First-principles data

Calculations on C substituting for O adjacent to C substituting for O (C(O)–C(O)) in alpha-quartz silicon(IV) oxide (charge -1, C1 symmetry, local vibrational mode: the 2nd highest of 2, shared by the defect's C and C, in a phonon gap) with HSE06 at r²SCAN's lattice (remark: its lab check passed, but had no case like this) yield a harmonic vibrational frequency of 957 1/cm.
With rev-vdW-DF2, we obtain for the band of the rock of GeH3 bonded to Ge (2 modes per cell) at the reacting site after the step GeH4(g) → GeH3* + H* (at the two atoms of one dimer (bare Ge and bare Ge)) on otherwise H-covered Si(001)-2×1 (2.4 nm² cell) (remark: the product may have lower forms) an intensity-weighted mean harmonic frequency of 439 1/cm.